First-principles data

Crystal  Space group  System  Method  Computed VBM–CBM gap [eV]
Cs$_{4}$RbCuO$_{2}$Te  P4/mmm  in the Cs$_{4}$RbCuO$_{2}$Se lattice  DD-r2SCANH+SOC  3.1